{"formula": "transition state of the gas-phase silylation Ni(Me-amd)2 + Si2H6 → Ni(Me-amd)(SiH3) + SiH3N(C(CH3)(NCH3))(CH3)", "case": "singlet path, step 1 of 2; Me-amd: N,N'-dimethylacetamidinate", "xc": "ωB97X-D3(BJ)", "remark": "spin-contaminated", "Ni–N separation for the bond that undergoes scission in the reaction [Å]": 1.92, "Mayer bond order for the nickel–nitrogen bond that undergoes cleavage in the reaction": 0.98, "length of the Si-Si bond cleaved in the reaction [Å]": 2.48, "Mayer bond index of the scissile Si–Si bond": 0.66, "r_Ni–Si (bond formed during the reaction) [Å]": 2.37, "Mayer bond order of the Ni–Si bond formed in the reaction": 0.46}